Task: estimate the an optimally tuned hybrid with spin-orbit coupling result for O5Y2Zr (C2/c, #15).
Answer: calculated energy band gap 5.58 eV

Task: estimate the r²SCAN result for B2BaO7Sb2 (Cmcm, #63).
Answer: calculated energy band gap 3.48 eV

Task: estimate the G0W0 with spin-orbit coupling result for pyroxene-type BiGaO3.
Answer: calculated energy band gap 3.34 eV

Task: estimate the r²SCAN result for NaAu3O4 (Pm-3n).
Answer: calculated energy band gap 0.00 eV

Q: What does DD-r²SCANH with spin-orbit coupling give for alpha-mercury(II) sulfide?
A: The calculated energy band gap is 2.37 eV.
In the lab, HgS (P3221) shows a band gap of 2.1 eV (red HgS).

Task: estimate the HSEsol result for ordered AlSb0.5As0.5 (I-42d, #122).
Answer: calculated energy band gap 1.74 eV

Q: What does r²SCAN give for Mo2Ti2V (I4mm, #107)?
A: The calculated energy band gap is 0.00 eV.

Q: What does DD-RSH-CAM with spin-orbit coupling give for La2Hf2O5S2 (I4/mmm)?
A: The calculated energy band gap is 3.87 eV.

Task: estimate the HSE result for lithium zinc orthogermanate (Pc, #7).
Answer: calculated energy band gap 5.09 eV

Task: estimate the HSE result for manganese orthoborate (Pnnm, #58).
Answer: calculated energy band gap 4.24 eV

Task: estimate the DD-RSH-CAM with spin-orbit coupling result for ordered Ba0.5Ca0.5O (Pnma, #62).
Answer: calculated energy band gap 5.66 eV

Q: What does HSE give for CdGa4SSb4 (R3m, #160)?
A: The calculated energy band gap is 0.70 eV.

Q: What does DD-r²SCANH with spin-orbit coupling give for AlSe (R3m)?
A: The calculated energy band gap is 2.31 eV.

Q: What does HSE give for lanthanum stannate (P-1, #2)?
A: The calculated energy band gap is 3.81 eV.
As measured, La2Sn2O7 (pyrochlore, Fd-3m) has a band gap of 4.3 eV.

Q: What does HSE give for NaTaN2 (Fd-3m)?
A: The calculated energy band gap is 0.96 eV.

Task: estimate the r²SCANh result for Nb2O10Ra5 (Cmc21, #36).
Answer: calculated energy band gap 3.74 eV